| compound | theory | remark | εs |
|---|---|---|---|
| melt-quenched amorphous Hf₀.₈₇Ti₀.₁₃O₂ | DFT-r2SCAN | a learned potential made the glass | 20.458 |
| melt-quenched amorphous Nb₂O₅-TiO₂ (40.8 mol% Nb₂O₅, balance TiO₂) | DFT-r2SCAN | a learned potential made the glass | 27.377 |
| melt-quenched amorphous SiO₂-Y₂O₃-B₂O₃ (20.1 mol% Y₂O₃ and 14.1 mol% B₂O₃, balance SiO₂) | DFT-r2SCAN | a learned potential made the glass | 7.313 |
| melt-quenched amorphous Si₀.₅₆Mg₀.₄₄OxNy (N/(N+O) = 0.21) | DFT-r2SCAN | a learned potential made the glass | 7.852 |